According to r2SCAN+rVV10, a neutral N atom on Si's site in (001)-oriented silicon with a chemisorbed hydrogen adlayer (2×1 reconstruction) (2.36 nm² cell) (remark: this method missed its lab check; includes a rearrangement of the surface) has a segregation energy from the ninth atomic layer to the top atomic layer (negative if favourable) of -0.78 eV, a segregation energy from the ninth atomic layer to the third atomic layer (between the dimer rows) (negative if favourable) of 0.28 eV, a segregation energy from the ninth atomic layer to the third atomic layer (under a dimer row) (negative if favourable) of -0.60 eV, a segregation energy from the ninth atomic layer to the fourth atomic layer (between the dimer rows) (negative if favourable) of 0.19 eV, a segregation energy from the ninth atomic layer to the fourth atomic layer (under a dimer row) (negative if favourable) of -0.26 eV and a segregation energy from the ninth atomic layer to the sixth atomic layer (negative if favourable) of 0.02 eV.

At the r2SCAN+rVV10 level, a neutral P atom on Si's site in H-covered Si(001)-2×1, strained by +1.5% in its plane (2.44 nm² cell) (remark: this method missed its lab check) shows a segregation energy from layer 9 to the surface layer, negative if favorable of 0.03 eV, a segregation energy from the ninth to the second atomic layer, negative if favourable of -0.10 eV, a ΔE_seg (L9 → L3, trough site between dimer rows), <0 favourable of 0.24 eV, an energy change on moving the atom from the ninth to the third layer, beneath a dimer row of -0.25 eV, a ΔE_seg (L9 → L4, trough site between dimer rows), <0 favourable of 0.14 eV and a segregation energy from the ninth to the fourth atomic layer (under a dimer row), negative if favourable of -0.17 eV.